Computed values

r²SCAN with HSE06 band edges predicts that the ErSb/ZnSe (001) interface (remark: this method failed a lab check: a barrier's change between two contacts on one III–V crystal; this method failed a lab check: a barrier's change between two nitrides or other such compounds on Si or Ge; 4f levels left out) has an electron barrier height of 0.98 eV and a hole barrier height of 1.31 eV.

r²SCAN+rVV10 with HSE06 band edges gives a CuAl (10-1)/B4C (010) Schottky contact (remark: this method failed a lab check: a barrier's change between two metals on one substrate) an electron barrier height of 1.96 eV and a hole barrier height of 1.83 eV.